Compound	Space group	System	Theory	Remark	Result	measured
BrCaNSr	No. 164	-	PBEsol	-	volume 22 Å³ per atom	-
GaIn5Sb6	No. 115	-	PET-MAD-S 1.6 (machine-learned potential)	-	elastic constant C44 30.39 GPa; Poisson's ratio (Hill average) 0.279; Vickers hardness (empirical estimate) 3.442 GPa; longitudinal speed of sound in a polycrystal 3.643 km/s; transverse speed of sound in a polycrystal 2.017 km/s; elastic Debye temperature 206.6 K	-
MoSbF6	R-3	-	r2SCAN	doubtful: two programs disagree under PBEsol	lattice constant a 5.367 Å; lattice constant c 15.18 Å	-
HgPb4STe4	No. 160	-	rVV10	doubtful: it includes the strain energy of another functional's geometry	energy of formation -0.2 eV per atom	-
wurtzite beryllium oxide	-	+2% biaxial strain in the (10-10) plane	r2SCAN	-	lattice constant c 4.457 Å; density 2.940 g/cm³; mean distance to the nearest neighbour 1.645 Å; shortest distance from Be to its first shell of neighbours 1.645 Å; longest distance from Be to its first shell of neighbours 1.680 Å; strain normal to the (10-10) plane -0.884 %	unstrained BeO (P63mc): density 3 g/cm³ (fiber); unstrained BeO (bromellite, wurtzite type, P63mc): a = 2.69, c = 4.34 Å
ordered GeS0.5Se1.5	No. 8	-	r2SCAN+D3(BJ)	without LO-TO splitting	top optical phonon 411 cm⁻¹	-
RuBiSe	P21/c	-	r2SCAN	-	mean distance from the Bi site to its 4 nearest neighbours 2.773 Å	-
TaTiN	P4/nmm	-	HISS+SOC	-	computed band gap 0.0 eV	-
CuO	P42/mmc	-	LDA (VWN)	-	density of states within about 0.2 eV of the Fermi level 0.563 states/eV per atom; mean Fermi velocity 2.938 10⁵ m/s	-
Cu2HgSnSTe2Se	Cm	-	r2SCAN	-	lowest optical phonon at the zone centre (negative if imaginary) 31.14 cm⁻¹	-
In2N5Sc2Y	No. 12	-	r2SCAN	-	volume 13 Å³ per atom	-
BeCd2S2Te	No. 119	-	PBEsol	-	elastic constant C13 52.44 GPa; elastic constant C33 83.87 GPa; elastic constant C44 15.08 GPa; Poisson's ratio (Hill average) 0.369; longitudinal speed of sound in a polycrystal 4.113 km/s; transverse speed of sound in a polycrystal 1.873 km/s	-
GeN2OSi	No. 1	-	PBEsol	-	volume 12 Å³ per atom	-
RuTi2	No. 123	-	r2SCAN	-	energy of formation -0.6 eV per atom	-
NbHfAl	Imma	-	HSEsol	-	density of states within about 0.2 eV of the Fermi level 0.628 states/eV per atom	-
ordered Sc0.75Al0.25N	No. 221	+3% biaxial strain in the (001) plane	WC	-	computed band gap 0.3 eV	-
ordered K0.25Na0.25Li0.5BeSb0.5P0.5	No. 8	-	r2SCAN	-	energy of formation -0.4 eV per atom	-
BiAlO3	P4mm	at 10 GPa	CAM-B3LYP	-	volume 10 Å³ per atom	-
TiW3	No. 71	on the lattice of TiCr3	r2SCAN	-	mean distance to the nearest neighbour 2.515 Å; mean distance from the W site to its first shell of neighbours 2.656 Å	-
In2NP	No. 156	+0.75% biaxial strain in the (0001) plane	LDA	-	volume 20 Å³ per atom	-
HgZn7S8	P3m1	-	PBEsol	-	elastic Debye temperature 314.5 K	-
ordered Ta0.5Nb0.5GeSi	No. 38	-	LDA	-	density of states within about 0.2 eV of the Fermi level 0.292 states/eV per atom	-
Br2F4GeRb2	No. 139	-	PET-MAD-S 1.6+D3(BJ) (machine-learned potential)	-	volume 24 Å³ per atom	-
LiNa2S3	No. 8	-	GW (G₀W₀@HSE06)	-	computed band gap 4.1 eV	-